DFT results

- Si3N4, struck N lattice atom, β-Si3N4 structure, PKA off the threefold axes with 3 Si neighbors, 182-atom supercell, 0 K, recoil direction ~3° from [10-10] and 74° from the direction to a bonded neighbor, impact parameter 0.2 Å with the N atom 4.2 Å ahead, single trajectory, PKA energy 20.6 eV: PBEsol on r²SCAN geometries (remark: not checked against measurements) stored energy of the relaxed damage 9.47 eV
- bare Ge(100) slab with p(2×2) dimer buckling, C atom (bonded to 3 H and C; one of 2 alike) of intact adsorbed acetylacetone (enol), θ = 0.78 nm⁻²: r²SCAN ΔSCF on r²SCAN+rVV10 geometries (remark: not checked against measurements) ΔE_B(C 1s) relative to C bound to 3 H and C (non-H neighbor at 1.50 Å) in the free Hacac molecule -1.38 eV, initial-state part of the C 1s shift (relative to C bonded to 3 H and C in gaseous Hacac, 1.50 Å from its heavy neighbour) 0.16 eV, final-state (screening) part of the C 1s shift (relative to C bonded to 3 H and C in gaseous Hacac, 1.50 Å from its heavy neighbour) -1.54 eV
- Al3Ta [I4/mmm], interstitial Cl, D022 structure: RPBE + defect scattering theory (remark: not checked against measurements; only the initial slope, as a whole at.% may add far less; spin-orbit coupling would change it; another form has nearly the same energy) isotropic average of the dilute-limit defect resistivity per at.% 36.0 μΩ cm per at.%
- Ti [P63/mmc], randomly distributed substitutional P on Ti sites, concentration of 6.2 per 100 host sites: r²SCAN on PBEsol geometries (remark: many defects may have changed form on relaxing; a cell changed shape, which a film might not allow) approximate relative contribution of titanium to the PDOS at E_F 100 %, approximate relative contribution of phosphorus to the PDOS at E_F 0.0 %
- wurtzite GaN co-doped with Zn (25% of cation sites) and Ti (25% of cation sites), unstressed, disorder represented by a single Ga24Zn12Ti12N48 quasirandom cell: DFT-PBEsol (remark: not checked against measurements) piezoelectrically stiffened longitudinal sound velocity along the c axis 7.20 km s⁻¹
- LuNiAl4 [Cmcm], r²SCAN meta-GGA geometry, axes labelled b, c, a from longest to shortest: hybrid DFT (HSE06) a-axis ρ₀λ figure of merit in the constant-mean-free-path approximation 11.7 ×10⁻¹⁶ Ω m², ρ₀λ product along b (constant mean free path approximation) 36.4 ×10⁻¹⁶ Ω m², resistivity–mean free path product for transport along c, constant-λ approximation 14.4 ×10⁻¹⁶ Ω m², resistivity-mean free path product ρλ in the constant-λ approximation (from the orientationally averaged conductivity) 16.5 ×10⁻¹⁶ Ω m²
- gas-phase reaction InH2(nPr) → InH2 + nPr: a collision-limit estimate on ωB97M(2)//PBE0-D3(BJ) (remark: not checked against measurements) upper bound on log10(k∞/s⁻¹) at 200 °C -9.9, upper bound on log10(k∞/s⁻¹) at 300 °C -4.9, upper bound on log10(k∞/s⁻¹) at 400 °C -1.5
- bare RuAl (110) substrate, surface Al atom (bonded to 6 Ru and 3 Al, and to 2 C and Co of the adsorbate; 0.2 Å below the adsorbate-free surface's top heavy atom) beside intact adsorbed CoCp(CO)2, θ = 1.00 nm⁻²: PBEsol ΔSCF on r²SCAN+rVV10 geometries (remark: its lab check passed, but had no case like this) Al 2p3/2 CLS relative to the substrate component 0.64 eV